| compound | symmetry | system | theory | remark | result | measured |
|---|---|---|---|---|---|---|
| lutetium aluminum oxide (LuAlO3) | No. 62 | - | r²SCAN+rVV10 | - | density 8.39 g/cc; E_hull (compound itself excluded from the hull) -8 meV/atom; E_coh per atom 7.04 eV/atom | density = 8.34 g/cm³ (perovskite, single crystal) |
| Ti4CN2 | No. 63 | - | r²SCAN+rVV10 | - | G 157 GPa; Young's modulus 392 GPa | - |
| calcium nickel phosphide (CaNi4P3) | No. 123 | - | r²SCAN+rVV10 | - | density 5.86 g/cc; E_hull (compound itself excluded from the hull) 26 meV/atom; E_coh per atom 4.82 eV/atom; electronic density of states at the Fermi level N(E_F) 0.58 per eV per atom | - |
| BaGa2SiS6 | P1 | - | the study of doping limits (r²SCAN, against HSE06's band edges) | - | n-type Fermi-level pinning position below the conduction band edge 1.13 eV; p-type dopability limit above the valence band edge 1.18 eV | - |
| indium aluminum nitride (InAl7N8) | No. 8 | (001) surface | r2SCAN | - | surface energy per unit area 2.10 J/m2 | - |
| chalcopyrite BeSnP2 | - | - | DD-r²SCANH with spin-orbit coupling | - | excess of the smallest direct bandgap over the fundamental bandgap at the DD-r2SCANH level 0.17 eV | - |
| molybdenum technetium boride (MoTc2B) | No. 63 | (010) surface | r2SCAN | - | surface energy per unit area 2.93 J/m2 | - |
| CaPtIn | Pnma | (210) surface | r2SCAN | on (210), with the saddle 0.68 eV below the gas | r2SCAN activation energy for H2O dissociation from the gas phase 0.00 eV | - |